Simulation summary

| crystal | symmetry | system | method | volume [Å³/atom] |
|---|---|---|---|---|
| tetragonal BeZnS₂ | P4̄m2 | +1.5% isotropic strain within the (001) plane | PBEsol | 17 |
| hexagonal TaHfVN₃ | P6̄ | - | BEEF-vdW | 11 |